First-principles data

reaction Mo(N(CH3)2)4(NH)* → Mo(HN(CH3)2)(N(CH3)2)3N* on Mo/N-terminated β-Mo2N(001) by rev-vdW-DF2 → N–H distance in the transition state, breaking bond 1.23 Å, transition-state N–H distance for the bond being formed 1.42 Å, rigid-slab imaginary frequency at the first-order saddle point, given as a positive number 1188 1/cm, q_ads(TS), net Bader charge -1.29 e, ZPE correction to the forward barrier -0.11 eV